Formula; Space group; Functional; Remark; ΔE_mix vs. Pmmn Cu3Sn and Pmmn Cu3Al [meV per atom]
Cu-Al-Sn compound Cu6AlSn; Pmm2; r2SCAN+rVV10; doubtful: it includes the strain energy of another functional's geometry; 14.03